Calculated properties

formula & symmetry & system & theory & remark & result \\
\hline
Hg2ZnSe2Br2 & C2 & - & DFT-r2SCAN & - & magnetic moment per atom 0.00 μB/atom \\
copper gallium oxide (CuGaO) & C2/m & - & DFT-r2SCAN & - & theoretical density 7.22 g/cc; E$_{compound}$ − E$_{competing}$ phases 79 meV atom⁻¹; cohesive energy of the solid 4.32 eV/atom; D(E$_F$) 0.12 per eV per atom \\
intermetallic FeCo$_2$Pd$_2$Pt & Amm2 & - & PBEsol+DMFT at 600 K with a fixed double counting & - & magnetic-ion contribution to the states at the poorer edge of the DMFT gap (0 if there is no gap or a wide band sets it) 0.00 %; average long-lived magnetic moment of the Fe atoms from DMFT 2.81 Bohr magnetons \\
intermetallic TiTaMn$_4$ & F$\bar{4}$3m & double counting: fixed, bands: pbesol, kelvin: 600 & PBEsol+DMFT at 600 K with a fixed double counting, paramagnetic & - & gap in the paramagnetic DMFT spectral function 0.0 eV; m*/m$_{DFT}$ from DMFT 1.82; γ$_{DMFT}$ per f.u. 53.2 mJ/(mol K²); largest dynamically screened local magnetic moment along a single axis in the paramagnetic phase (DMFT) 0.86 Bohr magnetons; largest instantaneous local magnetic moment along one axis from DMFT 2.20 Bohr magnetons \\
Sn$_2$VO$_3$(BO$_3$) & P2$_1$/c & - & r2SCAN+rVV10 & the magnetic order is undecided & maximum on-site magnetic moment 1.41 Bohr magnetons; μ$_{0M}$ 0.19 T; spin polarization ratio at the Fermi energy (absolute value) 88 %; energy of the lowest non-ferromagnetic order relative to the ferromagnetic state 0.0 meV per magnetic atom \\
lanthanum nickel manganese nitride (LaNiMn$_2$N$_3$) & P6$_3$22 & - & DFT-r2SCAN & - & mean atomic volume 14.4 Å3/atom \\
Y4MnN5 & P4/nmm & - & DFT-r2SCAN & - & mean atomic volume 14.4 Å3/atom \\
Rb$_3$SiTe$_3$ & C2/m & - & DFT-r2SCAN & - & formation energy from the elements -0.99 eV/atom \\
Zr$_2$OSe$_3$ & Ibam & - & r2SCAN+rVV10 & - & formation energy from the elements -1.93 eV/atom \\
barium osmium carbide (Ba$_2$OsC$_2$) & C2/m & - & DFT-r2SCAN & - & formation energy from the elements 0.04 eV/atom \\
Li3Ti3SbTe4 & R3m & - & DFT-r2SCAN & - & maximum on-site magnetic moment 1.28 Bohr magnetons; μ$_{0M}$ 0.00 T; spin polarization ratio at the Fermi energy (absolute value) 0.00 % \\
nickel iridium oxide (NiIrO$_4$) & Cmmm & - & r2SCAN+U & - & formation energy from the elements -1.00 eV/atom \\
Na4Cu2NiF10 & P21 & - & DFT-r2SCAN & - & theoretical density 3.86 g/cc; E$_{compound}$ − E$_{competing}$ phases 19 meV atom⁻¹; cohesive energy of the solid 3.95 eV/atom \\
samarium silver uranium oxide (SmAgUO$_5$) & P4/nmm & - & DFT-r2SCAN & 4f moments left out & maximum on-site magnetic moment 1.19 Bohr magnetons; μ$_{0M}$ 0.00 T; spin polarization ratio at the Fermi energy (absolute value) 0.00 %; energy of the lowest non-ferromagnetic order relative to the ferromagnetic state -18 meV per magnetic atom \\
niobium vanadium sulfide (NbVS$_6$) & Pm & - & r2SCAN+rVV10 & - & magnetic moment per atom 0.00 μB/atom \\
barium uranium oxide (BaU$_2$O$_6$) & P4/mmm & - & r2SCAN+U & - & calculated band gap 2.42 eV \\